DFT results

When tetragonal Co₃IrNi₄ [P4/mmm, No. 123] is calculated with PBEsol, the enthalpy of formation is 0.06 eV/atom. When tetragonal Hg₃Se₂SnTe₂ [P4mm, No. 99] is calculated with SCAN (remark: doubtful: it includes the strain energy of another functional's geometry), the enthalpy of formation is -0.14 eV/atom.